Task: estimate the r2SCAN+rVV10 result for AlN(0001) with a 3:4 F:top-layer Al ratio, after substitution of 3.0 N nm⁻² by 3 F apiece (1.00 nm² cell) (remark: a rebuilt layer, which a real surface needn't reach; from a provisional projection; the polar slab has an unscreened field).
Answer: mean ICOHP of the intact back bonds to F before the modification (lifted surface Al bonded to 3 F of the added atoms) -5.15 eV and mean ICOHP of the intact back bonds to F after the modification (lifted surface Al bonded to 3 F of the added atoms) -4.69 eV